Compound	Space group	System	Method	Remark	Result
orthorhombic Hf₀.₅Zr₀.₅O₂(100)/amorphous SiO₂ stack	-	Zr atom (bonded to 7 O at 2.10 to 2.27 Å; 2.8 Å from the defect's centre; 4.1 Å into the orthorhombic Hf0.5Zr0.5O2 from the interface) at interstitial H (charge +1; 3.9 Å into the orthorhombic Hf0.5Zr0.5O2 from the interface) in a stack	r2SCAN ΔSCF on HSE06 geometries	atoms' shifts narrowly missed their lab check; one small model of the interface; the alloy is an ordered stand-in	ΔBE (Zr 3d, same atom, with defect minus without) 0.19 eV
amorphous Al₂O₃ capped with amorphous ZrO₂	-	Zr atom (bonded to 6 O at 2.00 to 2.64 Å and 1 Al at 2.89 Å; 1.8 Å from the defect's centre; 0.3 Å into the amorphous ZrO2 from the interface) at an O vacancy (charge 0; 0.5 Å into the amorphous Al2O3 from the interface) in a stack	HSE06 ΔSCF	atoms' shifts narrowly missed their lab check; one small model of the interface	Zr 3d BE shift (reference: mean peak position inside the amorphous ZrO₂, defect absent) -0.47 eV
monoclinic ZrO2	P21/c	Al on Zr's site next to Al on Zr's site, charge 0, atom: Zr with 6 O at 2.00 to 2.26 Å, 3.6 Å from the defect	r2SCAN ΔSCF	such values missed their lab check, which had only other elements	Zr 3d BE shift vs. pristine crystal 0.01 eV; Zr 3d initial-state CLS vs. defect-free bulk 0.03 eV; final-state relaxation contribution to the Zr 3d BE shift from the perfect-lattice value -0.02 eV